DFT results

LDA predicts that CSiO<sub>4</sub> in No. 187 (remark: without LO-TO splitting) has a maximum zone-center phonon frequency (no LO-TO splitting) of 1363 cm⁻¹.